## Hf₅Sn₃ (P6₃/mcm), niobium incorporated on the hafnium sublattice (8-fold site), 1 out of 20
r²SCAN results
substitutional energy: 0.1 eV

## Ta4Al5 (I4/mmm), Pb substituting for Al (next to 8 Al and 4 Ta), 1 in 15
mBEEF results
remark: doubtful: it includes the strain energy of another functional's geometry
substitutional energy: 2.1 eV

## TiTa₅Al₂C₄ (P3̄m1), zirconium incorporated on the tantalum sublattice (site 2 of 3), 1 out of 20
HSE results
substitutional energy: -0.2 eV

## YNi4Zn8 (C2/m), Pt substituting for Ni, 1 in 8
HSE results
substitutional energy: -1.2 eV